First-principles data

Crystal & Symmetry & System & Functional & Remark & Result \\
\hline
orthorhombic CaSi & Cmcm, #63 & V$_{\mathrm{Ca}}$-C$_{\mathrm{i}}$ complex & GGA-PBEsol & not checked against measurements; only metastable, as the same atoms are lower as a pair & formation energy relative to the most stable C site in the extreme Ca-rich limit, where a native defect has zero formation energy 4.58 eV; formation energy relative to the most stable C site in the extreme Si-rich limit, where a native defect has zero formation energy 0.77 eV; formation energy above that of the most favorable C site, for chemical potentials at the middle of their allowed range 2.04 eV \\
NbSi2 & P6222 & C on Si's site & RPBE & not checked against measurements & formation energy relative to the most stable C site in the extreme Si-rich limit, where a native defect has zero formation energy 2.27 eV \\